ScAlN2 in C2/m | r2SCAN | ρ 4.168 g cm⁻³ | average nearest-neighbour interatomic distance 2.095 Å | unit cell dimension a 10.06 Å | lattice parameter b 3.032 Å | unit cell dimension c 5.292 Å | ∠(a, c) of the conventional cell 99.58 deg
NbAl₂Mn₃ in P4/mmm | r2SCAN | ρ 5.779 g cm⁻³ | average nearest-neighbour interatomic distance 2.683 Å | unit cell dimension a 3.176 Å | unit cell dimension c 8.877 Å | average Nb-site bond length (14 nearest neighbors) 2.870 Å
NaRb₂TlI₆ in R-3 | r2SCAN | ρ 4.385 g cm⁻³ | average nearest-neighbour interatomic distance 3.166 Å | unit cell dimension a 8.744 Å | unit cell dimension c 19.90 Å | average I-site bond length (2 nearest neighbors) 3.102 Å
ordered LaCo₂Sb₀.₅As₁.₅ in Amm2 | r2SCAN | ρ 7.920 g cm⁻³ | average nearest-neighbour interatomic distance 2.530 Å | unit cell dimension a 5.891 Å | lattice parameter b 5.880 Å | unit cell dimension c 10.41 Å | average distance between As and its 4 nearest neighbours 2.334 Å
Ba2AgAsO6 in I4/m | HSE06 | ρ 6.783 g cm⁻³ | average nearest-neighbour interatomic distance 2.048 Å | unit cell dimension a 5.483 Å | unit cell dimension c 9.014 Å | average As-site bond length (6 nearest neighbors) 1.864 Å
HfPd₂Au in I4/mmm | r2SCAN | ρ 14.82 g cm⁻³ | average nearest-neighbour interatomic distance 2.856 Å | unit cell dimension a 4.040 Å | unit cell dimension c 8.074 Å | average Au-site bond length (12 nearest neighbors) 2.856 Å
ordered AgInSe₁.₅S₀.₅ in Pm | r2SCAN | ρ 5.392 g cm⁻³ | average nearest-neighbour interatomic distance 2.511 Å | unit cell dimension a 5.971 Å | lattice parameter b 4.305 Å | unit cell dimension c 8.559 Å | ∠(a, c) of the conventional cell 90.12 deg
FeAu in P4/nmm | PBEsol | ρ 14.68 g cm⁻³ | average nearest-neighbour interatomic distance 2.550 Å | unit cell dimension a 2.998 Å | unit cell dimension c 6.361 Å | average Fe-site bond length (13 nearest neighbors) 2.709 Å